Simulation summary

compound; system; functional; remark; result
near-interface V_O–F defect in the Al2O3/In0.5Ga0.5As(110) stack; 0.3 Å from Al2O3/In0.5Ga0.5As interface 1 on the upper (110) face of In0.5Ga0.5As, within the amorphous Al2O3; TASK; "one site in one model; one charge is only metastable; the same calculation in HSE06 missed its lab check"; "E(+1/0) − EV, with EV of In0.5Ga0.5As 1.01 eV; E(+1/-1) − EV, with EV of In0.5Ga0.5As 1.10 eV; E(0/-1) − EV, with EV of In0.5Ga0.5As 1.19 eV"
interface-adjacent H interstitial at the coherent In0.5Ga0.5As/InP(001) heterointerface; 3.1 Å into In0.5Ga0.5As from interface 1, charge +1 configuration bonded to 1 As, charge -1 configuration bonded to 1 Ga; TASK; "one site in one model; a metastable level in HSE06; its depth differs with its charge; the same calculation in HSE06 missed its lab check"; E(0/-1) − EV, with EV of In0.5Ga0.5As 0.32 eV